Computed values

a learned potential, on slabs that it relaxed and DFT didn't run on CoPrSi (P4/nmm) finished: Wulff-averaged surface energy from slabs optimized by a machine learning interatomic potential without DFT relaxation = 1.24 J m-2, fractional contribution of the dominant facet family to the Wulff surface area, using MLFF-relaxed rather than DFT-relaxed slabs = 42 %, flatness of the Wulff polyhedron based on surface slabs relaxed only with a machine-learned force field = 1.99, elongation of the equilibrium crystal shape from slabs relaxed with a machine-learned potential rather than DFT = 1, Wulff particle sphericity Ψ (surface slabs relaxed by a machine-learning force field, not DFT) = 0.86